tetragonal (P42/nmc) Hf0.5Zr0.5O2 with Al on 12.5% of the cation sites and Mo on 6.25% of the cation sites, stress-free, one quasi-random Hf13Zr13Al4Mo2O64 cell | DFT (PBEsol) (remark: not checked against measurements; the tetragonal cell is distorted, and is tetragonal only on average) | pseudocubic lattice parameter, shortest axis: 5.019 angstrom | middle pseudocubic lattice parameter: 5.033 angstrom | longest edge of the pseudocubic cell: 5.204 angstrom
V_O–H complex near the a-SiO2/β-Ga2O3(-201) interface, β-Ga2O3, 1.0 Å from interface 1 | DFT (r2SCAN) (remark: one site in one model; a nearby site is lower; a lower state of another sort isn't counted; the passivant doesn't stay bonded at the defect; includes a wider rearrangement of the stack; its depth differs with its charge; not checked against measurements) | binding energy (positive if bound) relative to a free H atom (Fermi level at the VBM of β-Ga2O3): 5.65 eV